Calculated properties

When an O atom (neighbours Ga at 1.83 Å (which has 5 O), In at 2.05 Å (5 O), In at 2.12 Å (5 O)) in amorphous In-Ga-O with In:Ga = 1:1 (pristine structure from quench run 4) is calculated with LAK ΔSCF on r²SCAN geometries (remark: not checked against measurements; a learned potential made the glass), the core-level O 1s binding-energy shift (relative to its element's mean in the defect-free film) is -0.33 eV.
When an O atom (neighbours Ga at 1.87 Å (which has 4 O), Ga at 1.88 Å (4 O), In at 2.13 Å (4 O)) in amorphous InGaZnO4 quenched at 270 K/ps (pristine structure from quench run 1) is calculated with HSE06 ΔSCF on r²SCAN geometries (remark: not checked against measurements; a learned potential made the glass), the core-level O 1s binding-energy shift (relative to its element's mean in the defect-free film) is 0.83 eV.
When an O atom (neighbours Ga at 1.84 Å (which has 4 O), Ga at 1.87 Å (4 O), Ga at 2.08 Å (5 O); 3.33 Å from the defect) at an O vacancy (charge +2; the missing O was bonded to 3 Ga; nearest metals Ga at 2.2 Å, Ga at 2.3 Å, Ga at 2.7 Å, Ga at 3.3 Å and Ga at 3.8 Å) in amorphous Ga2O3 (a-Ga2O3) is calculated with HSE06 ΔSCF on r²SCAN geometries (remark: not checked against measurements; a learned potential made the glass; without the cell's charged background, about 0.2 eV higher per unit of positive charge), the core-level O 1s binding-energy shift (relative to its element's mean in the defect-free film) is 0.23 eV.
When an O atom (bonded to 2 Si at 1.61 to 1.64 Å with an angle of 137°; 2.6 Å from the defect's centre; 5.4 Å into the amorphous SiO2 from the interface) at an O vacancy (charge 0; 4.7 Å into the amorphous SiO2 from the interface) in a stack of SiO2 on Si(110) is calculated with HSE06 ΔSCF (remark: atoms' shifts narrowly missed their lab check; one small model of the interface), the core-level O 1s binding-energy shift (relative to the mean line inside the amorphous SiO2 without the defect) is -0.12 eV.
When an O atom (neighbours In at 2.09 Å (which has 5 O), In at 2.16 Å (6 O), Zn at 2.33 Å (5 O), In at 2.38 Å (6 O); 2.59 Å from the defect) at interstitial H (charge -1; as H on metal; nearest metals Ga at 1.6 Å, Zn at 2.4 Å, In at 2.7 Å, In at 3.3 Å and In at 3.3 Å) in amorphous In-Ga-Zn-O (In:Ga:Zn = 2:1:1) is calculated with HSE06 ΔSCF on r²SCAN geometries (remark: not checked against measurements; a learned potential made the glass; usually not the lowest form at this charge; without the cell's charged background, about 0.2 eV higher per unit of positive charge), the core-level O 1s binding-energy shift (relative to its element's mean in the defect-free film) is -0.96 eV.
When an O atom (neighbours In at 2.07 Å (which has 5 O), In at 2.08 Å (4 O), In at 2.19 Å (6 O); 2.3 Å from the defect) at an O vacancy holding one H (charge +1; as H on metal; the missing O was bonded to 2 In and 1 Ga; nearest metals Ga at 1.8 Å, In at 2.2 Å, In at 2.4 Å, Ga at 3.4 Å and Zn at 3.5 Å) in amorphous In-Ga-Zn-O (In:Ga:Zn = 3:1:2) is calculated with HSE06 ΔSCF on r²SCAN geometries (remark: not checked against measurements; a learned potential made the glass; without the cell's charged background, about 0.2 eV higher per unit of positive charge), the core-level O 1s binding-energy shift (relative to its element's mean in the defect-free film) is -0.20 eV.
We ran LAK ΔSCF on r²SCAN geometries on an O atom (neighbours Ga at 1.86 Å (which has 4 O), Ga at 1.93 Å (4 O), Ga at 1.94 Å (4 O); 2.1 Å from the defect) at an O vacancy (charge +2; the missing O was bonded to 3 Ga; nearest metals Ga at 2.0 Å, Ga at 2.2 Å, Ga at 2.3 Å, Ga at 3.2 Å and Ga at 3.9 Å) in amorphous In-Ga oxide (In:Ga = 1:5) (remark: not checked against measurements; a learned potential made the glass; without the cell's charged background, about 0.2 eV higher per unit of positive charge) and found that its core-level O 1s binding-energy shift (relative to its element's mean in the defect-free film) is 0.93 eV.
When an O atom (in C5MoO5; bonded to C; O-C 1.15 Å; one of 2 alike) of reacted Mo(CO)6 (split into C5MoO5 (on Ir and O) and CO (on Ir)) on Ir(111) with a quarter monolayer of O adsorbed at fcc hollows in a (2×2) pattern (at a coverage of 0.98/nm²) is calculated with r²SCAN ΔSCF on r²SCAN+rVV10 geometries (remark: not checked against measurements; other products may be lower), the core-level O 1s binding-energy shift (relative to O bonded to C in gaseous hexacarbonylmolybdenum, after adding the adsorbate-free surface's work function) is -2.28 eV, the initial-state part of the O 1s shift (relative to O bonded to C in gaseous hexacarbonylmolybdenum, after adding the adsorbate-free surface's work function) is 0.17 eV and the final-state (screening) part of the O 1s shift (relative to O bonded to C in gaseous hexacarbonylmolybdenum, after adding the adsorbate-free surface's work function) is -2.45 eV.